First-principles data

r2SCAN meta-GGA gives La₄AgAu₃ (Pm) an average distance between Au and its 9 nearest neighbours of 3.177 Å and an average distance between Ag and its 9 nearest neighbours of 3.191 Å.